Calculated properties

DFT (r2SCAN) gives Eu2CuH6 (space group Fm-3m, cubic) a volume of 10.5 Å³ per atom.
RPBE predicts that a (10-10)-oriented Ta4AlC3 MAX phase surface has an adsorption energy of N by RPBE of -1.41 eV.
DFT (r2SCAN) predicts that hexagonal gallium(III) phosphide has a density of 4.13 g/cm³, an energy above competing phases of 10 meV/atom and a cohesive energy of 3.63 eV/atom. Measurements on GaP (zinc blende, F-43m) find a density of 4.138 g/cm³. Measurements on GaP (zincblende, F-43m) find a cohesive energy of 3.51 eV per atom.
DFT (r2SCAN) predicts that Cu5S4 (space group P63/mmc) has a volume of 16.7 Å³ per atom.